DFT results

## N2H4* dissociation to 2 NH2* on the Rh(211) surface covered with 9.4 NH per nm², 1.07 nm² cell
harmonic transition-state theory on rev-vdW-DF2 results
remark: this method missed its lab check on clean surfaces' barriers; the barrier may be too high, as the path starts above the reactants' lowest state; the layer rearranges into a higher form than its reference, and a lower one may exist; any barrier to entering the layer is left out
log10(reaction probability per collision from the gas) at 300 °C, site blocking by the layer ignored: -4.9

## H abstraction from H2O* forming OH* and H* on Ru(0001) functionalized with 2.5 acac per nm², 1.59 nm² cell, acac: acetylacetonate
harmonic transition-state theory on r²SCAN+rVV10//rev-vdW-DF2 results
remark: the same calculation in rev-vdW-DF2 missed its lab check on clean surfaces' barriers; any barrier to entering the layer is left out
log10(reaction probability per collision from the gas) at 300 °C, site blocking by the layer ignored: -2.2

## H abstraction from HCOOH* forming HCOO* and H* on Ir(111) functionalized with 1.9 acac per nm², 1.61 nm² cell, acac: acetylacetonate
harmonic transition-state theory on r²SCAN+rVV10//rev-vdW-DF2 results
remark: the same calculation in rev-vdW-DF2 missed its lab check on clean surfaces' barriers; any barrier to entering the layer is left out
log10(reaction probability per collision from the gas) at 300 °C, site blocking by the layer ignored: 0.0

## the reaction MoF6* → MoF5* + F* on Mo(321) precovered with 10.8 F per nm², 1.11 nm² cell
harmonic transition-state theory on rev-vdW-DF2 results
remark: this method missed its lab check on clean surfaces' barriers; any barrier to entering the layer is left out; may be too fast, as any rise to the separated fragments isn't counted
log10(reaction probability per collision from the gas) at 300 °C, site blocking by the layer ignored: 0.0

## surface step Ni(CH2CHCH2)2(ads) → Ni(CH2CHCH2)(ads) + CH2CHCH2(ads) on Ni/Si-terminated NiSi(111) with a preadsorbed N(CH3)2 coverage of 2.6 nm⁻², 1.16 nm² cell
harmonic transition-state theory on rev-vdW-DF2 results
remark: this method missed its lab check on clean surfaces' barriers; the layer rearranges into a higher form than its reference, and a lower one may exist; any barrier to entering the layer is left out; no saddle was found on the path; may be too fast, as any rise to the separated fragments isn't counted
log10(reaction probability per collision from the gas) at 300 °C, site blocking by the layer ignored: 0.0